compound  space group  case  functional  remark  surface energy [J/m2]
B2PSb(11-20)  No. 156  5.2 Å film  revPBE  doubtful: it includes the strain energy of another functional's geometry  0.82
SrAgAs(11-20)  No. 194  8.9 Å film  DFT (r2SCAN)  -  0.88
WTi5C6(100)  No. 12  12.8 Å film  DFT (PBE)  doubtful: it includes the strain energy of another functional's geometry  1.61
orthorhombic NiGe(001)  -  8.6 Å film  BLYP  doubtful: it includes the strain energy of another functional's geometry  0.94
BaAl2Te4(100)  No. 97  12.7 Å film  PBE+D4  doubtful: it includes the strain energy of another functional's geometry  0.33
Hg3O2Cl2(001)  No. 14  12.8 Å film  MACE-MPA-0 (machine-learned potential)  doubtful: the cells may differ in a second way, such as a distortion that only some of them made, so their differences needn't come from the stated change  0.14
Hf2ZrC3  Immm  (001) surface, 19.8 Å film  PET-MAD-S 1.6 (machine-learned potential)  -  3.78
In3P2As(11-20)  No. 156  8.4 Å film  DFT (PBEsol)  -  0.61